Calculated properties

Hafnium-site lanthanum in monoclinic HfO2 (#14) (charge 0, spin 1/2, about C1 symmetry, nucleus: Hf with 7 O at 2.00 to 2.30 Å, 2.1 Å from the atom with the most spin) was studied in r²SCAN on HSE06 geometries (remark: the isotropic part lacks core polarization), where its ¹⁷⁷Hf Fermi contact hyperfine interaction equals -19.8 MHz and its ¹⁷⁷Hf dipolar HFC A_dip (A∥ = A_iso + 2A_dip) equals -1.07 MHz.